Calculated properties

Crystal & Space group & Theory & Calculated direct gap Eg,dir [eV] \\
\hline
Cu2ZnSnS4 & I-4 & HSE & 1.431 \\